First-principles data

Task: estimate the r2SCAN+D4 result for monoclinic Lu(OH)$_{2}$Br (P2$_{1}$/m).
Answer: mean atomic volume 12.2 Å³ per atom

Q: What does r2SCAN+rVV10 give for monoclinic Cs$_{4}$Pt$_{2}$O (C2/m)?
A: The magnetic moment per atom is 0.00 μB/atom.

Q: What does PBE+U give for MnCr2O5 (P-1)?
A: The theoretical density is 4.75 g cm⁻³ and the electronic DOS g(E$_{F}$) is 0.29 per eV per atom.

Task: estimate the DFT (r2SCAN) result for cubic CsRbPt (F-43m).
Answer: mean atomic volume 42.5 Å³ per atom

Task: estimate the DFT (r2SCAN) result for cubic CoCuBe$_{4}$ (F-43m).
Answer: mean atomic volume 8.6 Å³ per atom

Q: What does DFT-PBE give for Mg10Ge2Sb2Te3 (C2)?
A: The formation energy is -0.48 eV per atom.

Task: estimate the r2SCAN+U+rVV10 result for FeMoI4Cl (C2/m).
Answer: formation energy -0.60 eV per atom

Q: What does hybrid DFT (HSE06) give for orthorhombic Na$_{2}$CuCdF$_{7}$ (Imma)?
A: The magnetic moment per atom is 0.00 μB/atom.